Formula  Symmetry  Case  Method  Remark  Result
Ga2PAs  P3m1  -  GGA-PBEsol  -  volume 21.3 A^3/atom
ordered Hf0.25Zr0.75O2  C2/m  uniaxially strained by -3% along [010]  GGA-PBEsol  -  calculated band-gap energy 3.51 eV
B1 Be2 F2 K1 O3  R32  under uniaxial strain of +1.6% in the [11-20] direction, other dimensions fixed  GGA-PBEsol  -  strain energy 1.744 meV per atom; σ_uniaxial (tensile > 0) 3.424 GPa
ordered GeS0.5Te0.5  P4/mmm  -  optB88-vdW  -  volume 24.9 A^3/atom
C1 K4 Pb1 Se1  R3m  -  PET-OMat-S+D3(BJ) (machine-learned potential)  without LO-TO splitting  highest phonon wavenumber at q = 0 (without LO–TO splitting) 619 cm-1
AlGaN2  R-3m  -  HSE06@PBE  -  calculated Eg (direct) 3.897 eV
Pt2GeSi  P21/m  -  SevenNet-l3i5 (machine-learned potential)  -  volume 16.3 A^3/atom
Ge2 Ni1 Ti1  Pmn21  -1.5% (001) biaxial strain  r²SCAN  -  longest Ni bond length in the first coordination shell 2.745 angstrom; εzz (z normal to the (001) plane) 1.017 %